Computed values

- amorphous InGaZnO4 of low density (4.75 g/cm³), O atom (bonded to 2 Ga and 1 Zn at 1.86 to 1.99 Å), defect-free, quenched sample 7: LAK on r2SCAN geometries (remark: such values missed their lab check; a learned potential made the glass) nuclear quadrupole coupling constant C_Q of ¹⁷O 4.66 MHz